First-principles data

Within LC-ωPBE, an unsaturated bond on a Si atom bonded to three other Si atoms, close to the interface of HfO2 on Si(001) (0.6 Å into the Si from interface 1, the upper (001) face of Si against HfO2, total charge 0, reaction: Si• + NH3 → Si-NH2 + H) (remark: one path at one site in one model; the bonds that change differ from those named; the released atom ends up bonded, not free; not checked against measurements) is found to have a ΔETS vs. DB⁰ + NH3(g) of 1.57 eV.
Within RPBE, a Si dangling bond (backed by two O and one Si) near the interface of SiO2 on Si(111) (1.4 Å into the amorphous SiO2 from interface 1, total charge 0, reaction: Si• + NH3 → Si-NH2 + H) (remark: one path at one site in one model; the bonds that change differ from those named; the released atom ends up bonded, not free; only one step of a longer route, starting from an intermediate; not checked against measurements) is found to have a ΔETS vs. DB⁰ + NH3(g) of 0.16 eV.
the •Ga≡N3 defect near the interface of SiO2 on polar-face Al0.25Ga0.75N (0.6 Å into the Al0.25Ga0.75N from interface 1, the metal face, (0001), of Al0.25Ga0.75N against SiO2, total charge 0, reaction: among the atoms of Ga• + NH3, a step that breaks N-H and forms Ga-H) was studied in LC-ωPBE (remark: one path at one site in one model; a more direct path may be much lower; not checked against measurements), where its ΔETS vs. DB⁰ + NH3(g) equals 0.26 eV.